CuPt-ordered InGaSb2, under biaxial strain of -0.8% in the (0001) plane by PBE -> lattice strain perpendicular to the (0001) planes 0.412 %
CaMn2PAs (I4mm) by MACE-MPA-0 (machine-learned potential) (remark: doubtful: it relaxed to a cell whose proportions differ from the given one's by over 8%) -> isotropic shear modulus μ (Hill approximation) 32.06 GPa, Young's modulus (Voigt–Reuss–Hill average) 82.25 GPa, C11 144.6 GPa, C12 57.32 GPa, C13 51.69 GPa, C33 52.52 GPa
monoclinic GeSi3O8 (C2/m) by PBE+D3(BJ) -> direction-averaged hole mass mh (harmonic mean) 1.253 mₑ
ScVHg (I4mm) by PET-OMat-S (machine-learned potential) (remark: not the ground state) -> volume 19.2 A^3/atom